orthorhombic silver metasilicate (Ag2SiO3) in P212121
functional: r2SCAN
electronic permittivity: 4.34
ionic permittivity: 4.57
refractive index: 2.08
birefringence: 0.034
reflectance below the gap: 0.124
electronic polarisability: 10.1 Å³ per formula unit

monoclinic La3Y13O24 in C2
functional: r2SCAN
electronic permittivity: 3.82
ionic permittivity: 9.95
refractive index: 1.95
birefringence: 0.005
reflectance below the gap: 0.104
electronic polarisability: 71.9 Å³ per formula unit

SrBiO3 in P21/c
functional: r2SCAN
electronic permittivity: 7.00
ionic permittivity: 23.5
refractive index: 2.65
birefringence: 0.076
reflectance below the gap: 0.204
electronic polarisability: 12.3 Å³ per formula unit

BaYAgSe3 in Cmcm
functional: r2SCAN and r2SCAN+rVV10
electronic permittivity: 6.58
ionic permittivity: 8.55
refractive index: 2.57
birefringence: 0.137
reflectance below the gap: 0.193
electronic polarisability: 24.9 Å³ per formula unit

monoclinic ScSbSe3 in P21/m
functional: HSE06
electronic permittivity: 8.94
refractive index: 2.99
birefringence: 0.678
reflectance below the gap: 0.249
electronic polarisability: 22.8 Å³ per formula unit

tetragonal MgCdTe2 in I-42d
functional: HSE06
electronic permittivity: 5.87
refractive index: 2.42
birefringence: 0.003
reflectance below the gap: 0.173
electronic polarisability: 20.1 Å³ per formula unit

monoclinic In2SiTe6 in C2/c
functional: r2SCAN and r2SCAN+rVV10
electronic permittivity: 10.4
ionic permittivity: 19.6
refractive index: 3.22
birefringence: 0.892
reflectance below the gap: 0.277
electronic polarisability: 61.0 Å³ per formula unit

trigonal Sr3Ta2VO9 in P-3m1
functional: r2SCAN+U and HSE06
electronic permittivity: 5.44
ionic permittivity: 26.5
refractive index: 2.33
birefringence: 0.015
reflectance below the gap: 0.160
electronic polarisability: 27.6 Å³ per formula unit

hexagonal Sr5As3H in P63/mcm
functional: HSE06
electronic permittivity: 7.66
refractive index: 2.77
birefringence: 0.099
reflectance below the gap: 0.220
electronic polarisability: 40.1 Å³ per formula unit

cubic ZnBe3Te4 in P-43m
functional: r2SCAN
electronic permittivity: 7.11
ionic permittivity: 1.72
refractive index: 2.67
birefringence: 0.000
reflectance below the gap: 0.207
electronic polarisability: 30.9 Å³ per formula unit

tetragonal Cu2HgSiS4 in I-42m
functional: r2SCAN
electronic permittivity: 8.34
ionic permittivity: 4.70
refractive index: 2.89
birefringence: 0.149
reflectance below the gap: 0.236
electronic polarisability: 26.0 Å³ per formula unit

Ca2MnO4 in I41/acd
functional: r2SCAN+U and HSE06
electronic permittivity: 4.91
ionic permittivity: 16.7
refractive index: 2.22
birefringence: 0.046
reflectance below the gap: 0.143
electronic polarisability: 10.9 Å³ per formula unit

rhombohedral Al7Te10 in R32
functional: r2SCAN and r2SCAN+rVV10
electronic permittivity: 6.98
ionic permittivity: 2.42
refractive index: 2.64
birefringence: 0.074
reflectance below the gap: 0.203
electronic polarisability: 86.9 Å³ per formula unit

Sm2Ti2O7 in Fd-3m
functional: r2SCAN
remark: has imaginary modes
electronic permittivity: 5.50
refractive index: 2.34
birefringence: 0.000
reflectance below the gap: 0.162
electronic polarisability: 19.2 Å³ per formula unit
highest polar longitudinal frequency: 703 cm-1

Na3GaS3 in P21/c
functional: HSE06
electronic permittivity: 3.59
refractive index: 1.90
birefringence: 0.029
reflectance below the gap: 0.096
electronic polarisability: 17.3 Å³ per formula unit

La2CoGaO6 in R-3
functional: HSE06
electronic permittivity: 5.05
refractive index: 2.25
birefringence: 0.039
reflectance below the gap: 0.147
electronic polarisability: 15.6 Å³ per formula unit